Mg2MnSe4Sr (Cmcm) / r²SCAN / gap slope with pressure: -38.7 meV/GPa / calculated gap slope with log volume: 1.95 eV / log moment slope with log volume: 0.10 / hydrostatic bulk modulus: 50.2 GPa
BiCo4O8 (C2/m) / r2SCAN+U / gap slope with pressure: -38.2 meV/GPa / calculated gap slope with log volume: 4.85 eV / calculated least direct gap slope with log volume: 4.55 eV / log moment slope with log volume: 3.86 / hydrostatic bulk modulus: 127 GPa
Mg4N4Zr (P-1) / r²SCAN / gap slope with pressure: 16.3 meV/GPa / calculated gap slope with log volume: -1.84 eV / calculated least direct gap slope with log volume: -2.47 eV / hydrostatic bulk modulus: 113 GPa
CrF6Ta (Fm-3m) / r2SCAN+U / gap slope with pressure: -103 meV/GPa / calculated gap slope with log volume: 3.38 eV / calculated least direct gap slope with log volume: 3.38 eV / log moment slope with log volume: 0.17 / hydrostatic bulk modulus: 32.8 GPa
Cl2Co2O4Sr3 (I4/mmm) / r2SCAN+U / gap slope with pressure: -8.1 meV/GPa / calculated gap slope with log volume: 0.52 eV / calculated least direct gap slope with log volume: 1.10 eV / log moment slope with log volume: 0.06 / hydrostatic bulk modulus: 64.0 GPa
Cu2S2Se2SiZn (C2) / r²SCAN / gap slope with pressure: 60.4 meV/GPa / calculated gap slope with log volume: -4.81 eV / calculated least direct gap slope with log volume: -4.81 eV / hydrostatic bulk modulus: 79.7 GPa
tristrontium magnesium disilicate (P-3m1) / r²SCAN / gap slope with pressure: 64.6 meV/GPa / calculated gap slope with log volume: -7.13 eV / calculated least direct gap slope with log volume: -6.14 eV / hydrostatic bulk modulus: 110 GPa
Ag2SSe3SnSr (P1) / r2SCAN+rVV10 / gap slope with pressure: -52.9 meV/GPa / calculated gap slope with log volume: 2.00 eV / calculated least direct gap slope with log volume: 1.71 eV / hydrostatic bulk modulus: 37.9 GPa
As2CaO8Sn (C2/m) / r²SCAN / gap slope with pressure: 51.9 meV/GPa / calculated gap slope with log volume: -2.81 eV / calculated least direct gap slope with log volume: -3.03 eV / hydrostatic bulk modulus: 54.2 GPa
Cs2AlP3O10 (P21/c) / r²SCAN / gap slope with pressure: 175 meV/GPa / calculated gap slope with log volume: -4.97 eV / calculated least direct gap slope with log volume: -5.15 eV / hydrostatic bulk modulus: 28.4 GPa
C10H12N2O2 (P-1) / r2SCAN+rVV10 / gap slope with pressure: -66.9 meV/GPa / calculated gap slope with log volume: 0.87 eV / calculated least direct gap slope with log volume: 1.10 eV / hydrostatic bulk modulus: 13.0 GPa
CoMnO4 (Pmc21) / r2SCAN+U+rVV10 / gap slope with pressure: -30.1 meV/GPa / calculated gap slope with log volume: 1.36 eV / calculated least direct gap slope with log volume: 1.18 eV / log moment slope with log volume: 0.16 / hydrostatic bulk modulus: 45.1 GPa
Ca3Ce2N6Th (C2/m) / r²SCAN / gap slope with pressure: 1.4 meV/GPa / calculated gap slope with log volume: -0.18 eV / calculated least direct gap slope with log volume: -1.02 eV / hydrostatic bulk modulus: 129 GPa
BeLiSb (P6_3mc) / r²SCAN / gap slope with pressure: -15.1 meV/GPa / calculated gap slope with log volume: 0.88 eV / calculated least direct gap slope with log volume: 1.91 eV / hydrostatic bulk modulus: 58.1 GPa
CsErS2 (R-3m) / r2SCAN+rVV10 (remark: 4f levels left out) / gap slope with pressure: -42.9 meV/GPa / calculated gap slope with log volume: 2.12 eV / calculated least direct gap slope with log volume: 1.55 eV / hydrostatic bulk modulus: 49.5 GPa
BaAgRhF6 (P312) / r²SCAN / gap slope with pressure: 16.0 meV/GPa / calculated gap slope with log volume: -0.80 eV / calculated least direct gap slope with log volume: -0.66 eV / hydrostatic bulk modulus: 50.0 GPa
zinc tungstate (P2/c) / r²SCAN / gap slope with pressure: -5.0 meV/GPa / calculated gap slope with log volume: 0.79 eV / calculated least direct gap slope with log volume: 0.43 eV / hydrostatic bulk modulus: 158 GPa [experiment: bulk modulus 145 GPa (wolframite)]
Br6Cs3Sb (P4_2/m) / r2SCAN+rVV10 / gap slope with pressure: -34.1 meV/GPa / calculated gap slope with log volume: 0.56 eV / calculated least direct gap slope with log volume: 0.27 eV / hydrostatic bulk modulus: 16.3 GPa
potassium octahydrotriborate (Cmcm) / r²SCAN / gap slope with pressure: -79.8 meV/GPa / calculated gap slope with log volume: 0.98 eV / calculated least direct gap slope with log volume: 1.90 eV / hydrostatic bulk modulus: 12.3 GPa
Gd211 (Pnma) / r²SCAN / gap slope with pressure: 6.8 meV/GPa / calculated gap slope with log volume: -0.85 eV / calculated least direct gap slope with log volume: 0.51 eV / log moment slope with log volume: 0.03 / hydrostatic bulk modulus: 125 GPa
AsCa4NTe (Cmcm) / r2SCAN+rVV10 / gap slope with pressure: -43.7 meV/GPa / calculated gap slope with log volume: 2.46 eV / calculated least direct gap slope with log volume: 1.88 eV / hydrostatic bulk modulus: 56.2 GPa
C30H30Dy2N2O16 (P-1) / r2SCAN+rVV10 (remark: 4f levels left out) / gap slope with pressure: -108 meV/GPa / calculated gap slope with log volume: 2.01 eV / calculated least direct gap slope with log volume: 1.75 eV / hydrostatic bulk modulus: 18.6 GPa
strontium yttrium tantalate (C2/m) / r²SCAN / gap slope with pressure: 16.5 meV/GPa / calculated gap slope with log volume: -2.46 eV / hydrostatic bulk modulus: 149 GPa
C9H20LiN3O2S (P-1) / r2SCAN+rVV10 / gap slope with pressure: -63.5 meV/GPa / calculated gap slope with log volume: 0.62 eV / calculated least direct gap slope with log volume: 0.59 eV / hydrostatic bulk modulus: 9.7 GPa